| Crystal | Symmetry | Theory | Remark | E$_{form}$ [eV/atom] |
|---|---|---|---|---|
| KLaPt2Sb2 | Pmm2 | vdW-DF-cx | doubtful: it includes the strain energy of another functional's geometry | -0.66 |